First-principles data

We ran HSEsol on the (0001) surface of Au2CuZn4 intermetallic (space group R-3m) (6.8 Å film) (remark: doubtful) and found that its work function is 3.92 eV.
When a neutral palladium vacancy (site 1 of 3) in Pd5Al6 intermetallic (space group C2/m) (33-atom cell, Al-rich) is calculated with MACE-MPA-0 (machine-learned potential), the formation enthalpy is 0.53 eV.
We ran r2SCAN+rVV10 on a two-dimensional crystal of CrGe2F6 (space group P-1) (1 layer) and found that its highest spin moment of any atom is 3.325 Bohr magnetons.
We ran r2SCAN meta-GGA on CaIrO3 (calcium iridate) (space group P6322) and found that its near-Fermi-level density of states (DOS, window half-width ≈ 0.4 eV) is 0.456 states/eV per atom.